DFT results

Formula & Space group & Theory & Remark & Magnetic moment per atom [μB/atom] \\
\hline
TlSn$_{2}$Te$_{3}$ & P$\bar{3}$m1 & r2SCAN+rVV10 & - & 0.00 \\
Y$_{3}$As$_{2}$Se & Immm & r2SCAN & - & 0.00 \\
La$_{3}$Lu$_{2}$Ga$_{3}$O$_{12}$ garnet & - & r2SCAN & - & 0.00 \\
AcN & Fm$\bar{3}$m & HSE06 & - & 0.00 \\
Li$_{2}$HfP$_{2}$ & P$\bar{3}$m1 & r2SCAN+rVV10 & - & 0.00 \\
Ti$_{2}$GeSi & P2$_{1}$/m & r2SCAN & - & 0.00 \\
HgZn$_{2}$S$_{3}$ & Cc & r2SCAN+rVV10 & - & 0.00 \\
Ba$_{2}$Ga$_{3}$Sn & P3m1 & r2SCAN & - & 0.00 \\
Fe$_{6}$Ga$_{2}$C & P4/mmm & r2SCAN & - & 0.61 \\
antiperovskite Nd$_{3}$InC & - & r2SCAN+rVV10 & 4f moments left out & 0.00 \\
CdBr & R$\bar{3}$m & HSE06 & - & 0.00 \\
Ba$_{2}$CdTeO$_{6}$ & R$\bar{3}$ & r2SCAN & - & 0.00 \\
DyTb$_6$Te$_8$ & Fm$\bar{3}$m, No. 225 & r2SCAN+rVV10 & 4f moments left out & 0.00 \\
Zr$_{5}$Te$_{4}$ & I4/m & r2SCAN & - & 0.00 \\
orthorhombic perovskite ScCrO$_{3}$ & - & r2SCAN+U & - & 0.00 \\
LaAg$_{4}$Ga$_{2}$ & Cmmm & PBEsol & - & 0.00 \\
A15 V3Ir & Pm-3n & r2SCAN & - & 0.00 \\
ullmannite-type IrSbSe & - & r2SCAN+rVV10 & - & 0.00 \\
AgGaSnSe$_{4}$ & I$\bar{4}$ & HSE06+D3 & - & 0.00 \\
Cu$_{2}$CdSiSeS$_{3}$ & Cm & r2SCAN & - & 0.00 \\
Ta$_{2}$Ge & I4/mcm & r2SCAN+rVV10 & - & 0.00 \\
HoGeSi & Cmcm & r2SCAN & 4f moments left out & 0.00 \\
Ag$_{3}$BO$_{3}$ & R32 & r2SCAN & - & 0.00 \\
Ba$_{2}$Cu$_{2}$ThTe$_{5}$ & C2/m & r2SCAN+rVV10 & - & 0.00 \\